Calculated properties

tetragonal Cs₃MnO₄ (I4̄2m), using the Cs₃ReO₄ cell parameters / PBEsol+U / largest local spin magnetic moment μ_spin: 1.824 μB
MgVSe2 (C2/m) / DFT-LDA / largest local spin magnetic moment μ_spin: 2.883 μB
Co3Pt2 (P-3m1), +1.5% biaxial strain in the (0001) plane, other dimensions held / GGA-PBEsol / largest local spin magnetic moment μ_spin: 1.890 μB / average of the two in-plane principal stresses (tension taken as positive): 8.667 GPa
monoclinic CuHg₃Mg₂O₆ (C2/m) / r²SCAN / largest local spin magnetic moment μ_spin: 0.686 μB